First-principles data

Task: estimate the DFT (r2SCAN) result for the (100) surface of Y2Ni2Ga [Immm] (4.1 Å film).
Answer: WF 3.33 eV

Task: estimate the MS-B86bl result for B11 TiAu(100) (5.0 Å film).
Answer: WF 3.71 eV

Q: What does BEEF-vdW give for the (101) surface of Ni4CuAl5 [P4/mmm] (8.5 Å film)?
A: The WF is 4.60 eV.

Task: estimate the DFT (r2SCAN) result for hexagonal Cr2N(10-10) (16.3 Å film).
Answer: WF 4.31 eV
Experiment gives Cr2N (P-31m) a work function of 3.45 eV (film, 298 K, ion-plasma coating on steel, glow-discharge cleaned, contact potential difference).

Task: estimate the DFT (LDA) result for Zr8Au(100) [I4/mmm] (9.6 Å film).
Answer: WF 2.93 eV

Q: What does DFT-PBEsol give for Au3In(001) [Pmmn] (15.4 Å film)?
A: The WF is 4.65 eV.

Q: What does r2SCAN+D3(BJ) give for RhPdAs(10-10) [P-62m] (5.6 Å film)?
A: The WF is 4.66 eV.

Task: estimate the hybrid DFT (HSE06) result for TaRu2(101) [I4_1/amd] (7.6 Å film).
Answer: WF 4.38 eV

Task: estimate the DFT (r2SCAN) result for Nb5W2(100) [I4/mmm] (6.4 Å film).
Answer: WF 3.74 eV

Task: estimate the hybrid DFT (HSE06) result for MgZrZn2(110) [P4/mmm] (10.9 Å film).
Answer: WF 3.84 eV

Task: estimate the hybrid DFT (HSE06) result for Sc6Au5Ag(010) [Cmmm] (14.3 Å film).
Answer: WF 3.71 eV

Q: What does DFT (r2SCAN) give for CaMgAu4In2(11-20) [R-3m] (11.9 Å film)?
A: The WF is 4.05 eV.

Task: estimate the DFT (r2SCAN) result for TiPdZn2(110) [F-43m] (10.8 Å film).
Answer: WF 4.36 eV

Q: What does hybrid DFT (HSE06) give for Ca8Mg2Rh(001) [C2/m] (20.1 Å film)?
A: The WF is 2.86 eV.

Task: estimate the HISS result for Hf2Au2In(100) [P4_2/mnm] (11.2 Å film).
Answer: WF 4.35 eV

Task: estimate the DFT-PBEsol result for the (111) surface of NbW [Fd-3m] (18.5 Å film).
Answer: WF 3.70 eV

Q: What does hybrid DFT (HSE06) give for Co3Zn(10-10) [R-3m] (5.1 Å film)?
A: The WF is 4.30 eV.

Task: estimate the DFT (r2SCAN) result for NbIr4Al5(101) [P4/mmm] (8.7 Å film).
Answer: WF 4.22 eV

Task: estimate the DFT-PBEsol result for ScGeSe(100) [P4/nmm] (5.5 Å film).
Answer: WF 4.12 eV

Task: estimate the DFT-PBEsol result for Nb2RhCo(110) [P4/mmm] (5.9 Å film).
Answer: WF 4.37 eV

Task: estimate the DFT-PBEsol result for the (100) surface of AuGa [Pnma] (12.1 Å film).
Answer: WF 4.58 eV

Q: What does DFT (r2SCAN) give for a (110)-oriented slab of La2Sc (about 10 Å thick, with Ag for the outermost La)?
A: The WF is 3.45 eV.

Task: estimate the DFT (LDA) result for a (100)-oriented slab of Ba2As (about 10 Å thick).
Answer: WF 2.25 eV

Task: estimate the vdW-DF2 result for AgSnCrSe3(110) [Cmcm] (10.8 Å film).
Answer: WF 5.24 eV